Computed values

beta-Si<sub>3</sub>N<sub>4</sub>, tin-on-silicon substitution (Sn<sub>Si</sub>), net magnetization 1 μB (q = -1), 0 μB (q = -2)
functional: r2SCAN
remark: one charge is never the lowest (negative U); it has rearranged away from the named sites; one vibration describes it poorly; such barriers missed their lab check, and real ones can be far lower
electron capture barrier E<sub>b</sub> (classical, CCD, initial charge state q = -1): 0.09 eV
classical barrier to hole trapping by the defect in charge state -2, from configuration-coordinate curves: 1.92 eV

diamond cubic Si (space group Fd-3m), As on Si's site next to C on Si's site, net spin 0 μB at charge +1 and 1 μB at charge 0
functional: r2SCAN
remark: the pair isn't bound at some charges; from an extrapolated curve; such barriers missed their lab check, and real ones can be far lower
electron capture barrier E<sub>b</sub> (classical, CCD, initial charge state q = +1): 0.00 eV
ΔE<sub>b</sub> for e⁻ capture (Marcus), initial charge state +1: 0.00 eV
Marcus-theory energy barrier to hole capture, initial charge 0: 0.01 eV

4H-SiC (space group P63mc), Pt on Si's site, on the hexagonal site of Si, net spin 2 μB at charge 0 and 3 μB at charge -1
functional: HSE06
remark: the spin is unsure; such barriers missed their lab check, and real ones can be far lower
electron capture barrier E<sub>b</sub> (classical, CCD, initial charge state q = 0): 0.93 eV
ΔE<sub>b</sub> for e⁻ capture (Marcus), initial charge state 0: 1.09 eV
Marcus-theory energy barrier to hole capture, initial charge -1: 1.63 eV

sapphire (Al<sub>2</sub>O<sub>3</sub>), sulfur-on-oxygen substitution (S<sub>O</sub>), net magnetization 0 μB (q = +4), 1 μB (q = +3)
functional: HISS
remark: it has rearranged away from the named sites; one charge is never the lowest (negative U); an unsure charge correction; the carrier changes its orbital on the way; from an extrapolated curve; such barriers missed their lab check, and real ones can be far lower
electron capture barrier E<sub>b</sub> (classical, CCD, initial charge state q = +4): 0.99 eV

baddeleyite-type HfO<sub>2</sub>, rhenium-on-hafnium substitution (Re<sub>Hf</sub>), net magnetization 2 μB (q = -1), 3 μB (q = -2)
functional: HSE06
remark: a lower electronic state was found; one charge is never the lowest (negative U); the spin is unsure; the carrier changes its orbital on the way; one vibration describes it poorly; from an extrapolated curve; such barriers missed their lab check, and real ones can be far lower
electron capture barrier E<sub>b</sub> (classical, CCD, initial charge state q = -1): 1.06 eV
ΔE<sub>b</sub> for e⁻ capture (Marcus), initial charge state -1: 0.44 eV

α-quartz SiO<sub>2</sub>, carbon–hydrogen defect pair (C<sub>O</sub>–H<sub>i</sub>), net magnetization 0 μB (q = +1), 1 μB (q = 0)
functional: r2SCAN
remark: such barriers missed their lab check, and real ones can be far lower
classical barrier to hole trapping by the defect in charge state 0, from configuration-coordinate curves: 0.01 eV
Marcus-theory energy barrier to hole capture, initial charge 0: 0.01 eV

GaN, arsenic–hydrogen defect pair (As<sub>N</sub>–H<sub>i</sub>), μ<sub>tot</sub>(q = 0) = 1 μB, μ<sub>tot</sub>(q = -1) = 0 μB, q = 0 in a metastable atomic configuration
functional: HISS
remark: one charge is never the lowest (negative U); such barriers missed their lab check, and real ones can be far lower
electron capture barrier E<sub>b</sub> (classical, CCD, initial charge state q = 0): 0.15 eV
ΔE<sub>b</sub> for e⁻ capture (Marcus), initial charge state 0: 0.38 eV

ZnGaInO<sub>4</sub> (space group P2/m), vacancy–vacancy defect pair (Vac<sub>Ga</sub>–Vac<sub>O</sub>), cation-ordered structure, O site coordinated by 2 Ga + 2 Zn, average distance 2.03 Å, total magnetic moment 1 μB for q = +2 and 2 μB for q = +1, metastable configuration for q = +1
functional: r2SCAN
remark: one charge is never the lowest (negative U); a lower electronic state was found; one charge would lose its carrier to a band; from an extrapolated curve; such barriers missed their lab check, and real ones can be far lower
electron capture barrier E<sub>b</sub> (classical, CCD, initial charge state q = +2): 0.34 eV
ΔE<sub>b</sub> for e⁻ capture (Marcus), initial charge state +2: 0.36 eV
Marcus-theory energy barrier to hole capture, initial charge +1: 0.24 eV